Computed values

rev-vdW-DF2 predicts that Ta2NbMo3 (R-3m) has a D(E) averaged from about 0.4 eV below to about 0.4 eV above EF of 0.825 states/eV per atom.
GGA-PBEsol predicts that Zr3Ti3Sn2 (P-3m1) (2 + 2 superlattice) has a D(E) averaged from about 0.4 eV below to about 0.4 eV above EF of 1.098 states/eV per atom.
BLYP gives CaPd2SiP (I4mm) a D(E) averaged from about 0.4 eV below to about 0.4 eV above EF of 0.426 states/eV per atom.
LDA predicts that La2Rh2Pd2BiSbAs2 (P4mm) (1 + 1 superlattice) has a D(E) averaged from about 0.4 eV below to about 0.4 eV above EF of 0.466 states/eV per atom.